α-cristobalite SiO2(101) slab with single (Q3) silanols at a coverage of 4.9 nm⁻², C atom (in C6H16MoN3; bonded to N and 3 C) of the adsorbed product of the step O-Mo(NtBu)2(NMe2)* → O-Mo(NtBu)(NMe2)(NH)* + Me2C=CH2 (earlier: Mo(NtBu)2(NMe2)2 binds at O-H and loses NMe2 as HNMe2), coverage 0.61 per nm² by HSE06 ΔSCF on r2SCAN+rVV10 geometries (remark: not checked against measurements; the product may have lower forms) → core-level C 1s binding-energy shift (relative to C bonded to N and 3 C in gaseous Mo(NtBu)2(NMe2)2) 0.64 eV
Ru(0001), with a quarter layer of O in hcp hollows (2×2), C atom (bonded to 3 H and Al; one of 2 alike) of intact adsorbed AlMe2Cl, coverage 0.99 per nm² by r2SCAN ΔSCF on r2SCAN+rVV10 geometries (remark: not checked against measurements) → vacuum-referenced C 1s BE shift (adsorbate-free substrate's work function added) from the vapor-phase Me2AlCl value for C with bonds to 3 H and Al -1.91 eV, initial-state part of the C 1s shift (relative to C bonded to 3 H and Al in gaseous AlMe2Cl, after adding the adsorbate-free surface's work function) -0.27 eV, final-state (screening) part of the C 1s shift (relative to C bonded to 3 H and Al in gaseous AlMe2Cl, after adding the adsorbate-free surface's work function) -1.64 eV